We ran r2SCAN on In1 Ni6 Sn5 (space group R32, No. 155) and found that its ΔE_f is -0.19 eV atom⁻¹.